DFT results

a-HfO₂ with 6.7 F/nm², reaction MoOCl4 → MoOCl3* + Cl* (with one of the surface's O pulled off it and onto the Mo in the product's settled form), simulation cell cross-section 1.19 nm²
functional: rev-vdW-DF2//r2SCAN+rVV10
remark: not checked against measurements; one patch of a glass that a learned potential made; the slab has a lower form
reaction energy to the adsorbed products relative to the separated reactants (annealed surface): -1.53 eV